{"formula": "amorphous indium zinc oxide with an atomic In:Zn ratio of 1:1", "case": "Zn atom (neighbours O at 1.91, 1.94, 2.16 and 2.26 Å; nearest metal Zn at 2.87 Å; 1.75 Å from the defect) at an O vacancy (charge +2; the missing O was bonded to 3 In and 1 Zn; nearest metals Zn at 1.8 Å, In at 2.5 Å, In at 2.7 Å, In at 2.7 Å and Zn at 3.0 Å)", "xc": "r2SCAN ΔSCF", "remark": "not checked against measurements; a learned potential made the glass; includes a lasting rearrangement of the glass; without the cell's charged background, about 0.2 eV higher per unit of positive charge", "core-level Zn 2p binding-energy shift (relative to its element's mean in the defect-free film) [eV]": 1.08}
{"formula": "BN", "sg": "F-43m", "case": "Co on B's site, net spin 2 μB at charge 0 and 3 μB at charge -1", "xc": "HISS", "remark": "such values missed their lab check", "emission width at 0 K (electron capture at charge 0) [eV]": 0.61, "emission width at 0 K (hole capture at charge -1) [eV]": 0.56}